Compound  Symmetry  Case  experimental value  Theory  Result
NaNb2O4(AsO4)  P21/c, monoclinic  -  -  r2SCAN meta-GGA  compression modulus 72 GPa
3C-SiC  F-43m, cubic  Mn_Si  -  the study of a defect in HSE06 (with r2SCAN's lattice and size correction)  donor ionisation energy EC − ED calculated with HSE06 1.07 eV; defect acceptor ionization energy EA − EV calculated with HSE06 1.64 eV; ionisation energy of the defect's deepest level with respect to the nearer band edge (HSE06) 1.07 eV
M'-YTaO4  P2/c  -  YTaO4 (M' monoclinic, P2/c): density 7.55 g/cm³ (lightly doped phosphor)  r2SCAN meta-GGA  theoretical density 7.53 g/cc; formation energy with respect to competing phases -67 meV atom⁻¹; E_coh per atom 7.47 eV per atom
ThCr2Ge2C  P4/mmm, tetragonal  -  -  r2SCAN+rVV10  ΔEf -0.40 eV per atom
La5Pd5Cu2  C2/m, monoclinic  -  -  r2SCAN meta-GGA  compression modulus 75 GPa
Th4Ge3N2  C2/m, monoclinic  -  -  r2SCAN+rVV10  compression modulus 75 GPa
Sr7Co6O19  P2/c, monoclinic  -  -  r2SCAN meta-GGA  mean atomic volume 11.9 A^3/atom
Ga2Si2O7  P21/c, monoclinic  -  -  HSE06 hybrid DFT  computed Eg 5.89 eV
pyrite-type SiN2  -  -  -  HSE06 hybrid DFT  computed smallest valence-to-conduction band separation at the same k-point 7.32 eV
Ge(CH5PO3N2)3(HPO3)(NH2)2  P1  -  -  HSE06+D3  net magnetic moment μ 0.00 μB per atom
SrCu2O2  I41/amd  -  density 5.54 g/cm³ (single crystal, X-ray density, X-ray diffraction)  r2SCAN+rVV10  theoretical density 5.71 g/cc; formation energy with respect to competing phases 41 meV atom⁻¹; E_coh per atom 4.73 eV per atom
TiPdAu2 (021) surface  Pmmn, orthorhombic  -  -  r2SCAN meta-GGA  surface energy σ 1.38 J m⁻²
antiperovskite Ti3TlC (111) surface  -  -  -  r2SCAN meta-GGA  vacuum work function 4.49 eV
LiMgBN2  I-4m2, tetragonal  -  -  r2SCAN meta-GGA  mean atomic volume 12.6 A^3/atom
Mn3Fe (010) surface  Immm, orthorhombic  -  -  r2SCAN meta-GGA  vacuum work function 4.46 eV
Sc12Al11SbN24  P1  no spin  -  HSE06 hybrid DFT  theoretical density 3.63 g/cc
CePd5As  P4/mmm  -  -  r2SCAN meta-GGA  ΔEf -0.63 eV per atom
NaCa23Sn4O32  Cmmm  -  -  r2SCANh  ΔEf -2.89 eV per atom
Sc2TiO5  Cmc21, orthorhombic  vanadium substituting for Sc  -  the study of a defect (r2SCAN, against HSE06's band edges)  defect formation energy for a midgap Fermi level, minimized over the allowed atomic chemical potentials -0.70 eV
Ba4Zr3TiO12  Im-3m  -  -  r2SCAN+rVV10  compression modulus 165 GPa
Y5Au2Si2 (001) surface  Cmce, orthorhombic  -  -  r2SCAN meta-GGA  vacuum work function 2.98 eV
Ac2CI2  R-3m, rhombohedral  treated as non-magnetic  -  r2SCAN+rVV10  ΔEf -1.02 eV per atom
NaAg3TiSe4  P-43m, cubic  -  -  r2SCAN+rVV10  net magnetic moment μ 0.00 μB per atom
Mg4Mo2O9  C2/c, monoclinic  -  -  r2SCAN+U  theoretical density 4.51 g/cc; formation energy with respect to competing phases 41 meV atom⁻¹